Calculated properties

| compound | symmetry | system | theory | remark | result |
|---|---|---|---|---|---|
| Y3CoNi2 | P4/mmm, No. 123 | neutral Co antisite on the Y site (CoY) (next to 8 Ni), periodic cell with 24 atoms | GGA-PBEsol | doubtful | spin polarisation of the electronic states near the Fermi level -0.79 %; total spin magnetic moment of the cell 1.655 μ_B; largest single-site spin moment (m_max) 0.645 μ_B |
| Y4AlCl5 | P-1 | neutral Al interstitial, 30-atom cell, from the pure elements | r2SCAN+SOC | doubtful: it includes the strain energy of another functional's geometry | defect formation energy 1.2 eV |
| AgIn2Te3I (010) | Cm, No. 8 | 11.1 Å thick film | AM05 | doubtful: it includes the strain energy of another functional's geometry | γ_surf 0.3 J/m^2 |
| MnAl | Pmma | (100) surface, 14.9 Å film | r²SCAN | doubtful | E_vac − E_F 4.6 eV |
| LiYS2 | I41/amd, No. 141 | neutral missing Y atom (VY), periodic cell with 32 atoms | HISS | - | computed max. energy gap near E_F 2.036 eV; computed gap between the highest occupied and lowest unoccupied levels 0.000 eV; largest single-site spin moment (m_max) 0.682 μ_B |
| rhombohedral Sb2Te3 | R-3m, No. 166 | substitutional Hg impurity at the Sb site (HgSb), on 1 of 14 sublattice sites | HSE06 | doubtful: it includes the strain energy of another functional's geometry | energy of substitution 0.2 eV |
| Sn3Si4C3 | P1 | neutral C vacancy (site 3 of 3), 30-atom cell | GGA-PBEsol | - | DOS near E_F (about ±0.4 eV) 0.263 states/eV per atom |
| MgZnSSe | Cm, No. 8 | substitutional Li impurity at the Zn site (LiZn) (site 1 of 3), on 1 of 9 sublattice sites | HSE06 | - | computed max. energy gap near E_F 3.070 eV; computed gap between the highest occupied and lowest unoccupied levels 0.000 eV |